beta-Si3N4 [P63/m], Ta on Si's site, net spin 1 μB at charge 0 and 0 μB at charge -1 / DD-r2SCAN + one-dimensional multiphonon theory with HSE06 coupling (remark: the spin is unsure; a lower electronic state was found; depends on where the coupling is taken; such values missed their lab check badly, and real capture can be far faster) / σ_n (direct multiphonon, 300 K, q = 0) 2.1e-16 cm²